Computed values

Task: estimate the r²SCAN+rVV10 result for AlN:Sr,Ti (25 and 25 cat%, respectively), layered hexagonal structure with the layers fixed flat (stress-free, one quasi-random Al24Sr12Ti12N48 cell).
Answer: volume per cation site 25.14 Å³ and c/a ratio 1.278

Q: What does r²SCAN+rVV10 give for polar orthorhombic ZrO₂ (space group Pca2_1) with 6.25% of the cations replaced by Zn and 6.25% by Mo (stress-free, one quasi-random Zr28Zn2Mo2O64 cell)?
A: The volume per cation site is 33.62 Å³ and the mean polar displacement of the anions from their fluorite sites is 0.272 Å.

Task: estimate the r²SCAN+rVV10 result for polar orthorhombic (Pca21) HfO2 with Sn on 6.25% of the cation sites (clamped to the polar phase's (001) plane at -2% biaxial strain, in its own lowest orientation, one quasi-random Hf30Sn2O64 cell).
Answer: volume per cation site 33.11 Å³ and mean in-plane stress (positive if tensile) -0.5 GPa

Task: estimate the r²SCAN+rVV10 result for polar orthorhombic Hf₀.₅Zr₀.₅O₂ (space group Pca2_1) with 6.25% of the cations replaced by La and 3.12% by W (stress-free, one quasi-random Zr15Hf14La2WO64 cell, uniform polarization reversal with oxygen crossing the cation planes, through Pbcm).
Answer: volume per cation site (at the transition state) 33.47 Å³ and calculated band gap (at the transition state) 2.9 eV

Task: estimate the r²SCAN+rVV10 result for the polar orthorhombic Pca21 phase of Hf₀.₅Zr₀.₅O₂ with selenium on 1.56% of the anion sites (stress-free, one quasi-random Hf16Zr16O63Se cell, uniform polarization reversal through the tetragonal structure) (remark: the tetragonal structure is distorted).
Answer: volume per cation site (at the transition state) 34.18 Å³ and calculated band gap (at the transition state) 3.5 eV